Computed values

Calculations on Rb4CdAsP in R3m, no. 160 (keeping the K4CdAsP lattice) with PET-OMat-S+D3(BJ) (machine-learned potential) yield a minimum optical phonon frequency ω_min at the Γ point (imaginary modes negative) of 30.99 cm^-1.
With GGA-PBE, we obtain for Pb2SbBr in P3m1, no. 156 (keeping the Pb2SbI lattice) a minimum optical phonon frequency ω_min at the Γ point (imaginary modes negative) of 29.49 cm^-1.
Calculations on PdP2 in C2/c, no. 15 ((001)-plane biaxial strain: +1.5%, cell clamped out of plane) with GGA-PBEsol yield a minimum optical phonon frequency ω_min at the Γ point (imaginary modes negative) of 117.9 cm^-1.
Calculations on wurtzite GaAs with GGA-PBEsol yield a minimum optical phonon frequency ω_min at the Γ point (imaginary modes negative) of 55.90 cm^-1.
Calculations on InGaPSb in Pmm2, no. 25 with MACE-MPA-0 (machine-learned potential) yield a minimum optical phonon frequency ω_min at the Γ point (imaginary modes negative) of 62.42 cm^-1.
With PET-OMat-S (machine-learned potential), we obtain for Ag3CuIn4 in Pmm2, no. 25 a minimum optical phonon frequency ω_min at the Γ point (imaginary modes negative) of 37.39 cm^-1.
Calculations on WSn2 in P6222 with MACE-MPA-0 (machine-learned potential) yield a minimum optical phonon frequency ω_min at the Γ point (imaginary modes negative) of 50.94 cm^-1.
Calculations on Li4NbZn3O8 in R-3m, no. 166 with SevenNet-l3i5 (machine-learned potential) yield a minimum optical phonon frequency ω_min at the Γ point (imaginary modes negative) of -39.34 cm^-1.